DFT results

When a freestanding sheet of monoclinic Mo2SSe3 (No. 10) (number of layers: 3) is calculated with PET-MAD-S 1.6+D3(BJ) (machine-learned potential), the cleaving energy is 0.4 J/m^2.

We ran SevenNet-l3i5+D3(BJ) (machine-learned potential) on a sheet of Zr2N2ClBr (R3m) (2 layers) and found that its cleaving energy is 0.3 J/m^2.

We ran PBE+D3(BJ) on a sheet of SnNbVS6 (Cm) (1 layer) and found that its cleaving energy is 0.5 J/m^2.

We ran rev-vdW-DF2 on a freestanding sheet of rhombohedral SnBiSbS4 (No. 160) (number of layers: 2) (remark: doubtful: it includes the strain energy of another functional's geometry) and found that its cleaving energy is 0.3 J/m^2.

When a freestanding sheet of orthorhombic boron nitride (No. 42) (number of layers: 4) is calculated with rev-vdW-DF2, the cleaving energy is 0.4 J/m^2.

When a freestanding sheet of monoclinic zirconium triselenide (No. 11) (1L nanosheet) is calculated with PBE+D3(BJ), the cleaving energy is 0.4 J/m^2.

When a freestanding sheet of rhombohedral gallium(II) sulfide (No. 166) (number of layers: 2) is calculated with PBEsol+D3(BJ), the cleaving energy is 0.5 J/m^2.

When a freestanding sheet of orthorhombic CuTeBr (No. 70) (number of layers: 2) is calculated with SevenNet-0+D3(BJ) (machine-learned potential), the cleaving energy is 0.4 J/m^2.